crystal	symmetry	case	method	remark	result
wurtzite aluminium nitride	-	P in an interstitial position (P(i))	DFT-r2SCAN	-	Bader charge on P for defect charge state q = +5 3.57 e; Bader charge on P for defect charge state q = +3 1.89 e; Bader charge on P for defect charge state q = +1 0.33 e; Bader charge on P for defect charge state q = 0 -0.25 e; Bader charge on P for defect charge state q = -1 -0.89 e
hafnium zirconate (HfZrO4)	P21	P in an interstitial position (P(i)), alloy with an ordered atomic arrangement	DFT-r2SCAN	the guest may have taken a host atom's site	Bader charge on P for defect charge state q = -3 -1.39 e
tetragonal barium metatitanate	P4mm	P atom occupying a Ba lattice site (P(Ba))	DFT-r2SCAN	the perfect host is probably unstable at 0 K	Bader charge on P for defect charge state q = +3 3.82 e; Bader charge on P for defect charge state q = +1 2.29 e
monoclinic hafnium(IV) oxide	-	P atom occupying an O lattice site (P(O)), Wyckoff 4e, neighbour shell 3 × Hf + 1 × O, d_avg = 2.19 Å	DFT-r2SCAN	-	Bader charge on P for defect charge state q = +5 2.35 e; Bader charge on P for defect charge state q = +3 0.95 e; Bader charge on P for defect charge state q = +1 -0.31 e; Bader charge on P for defect charge state q = -1 -1.42 e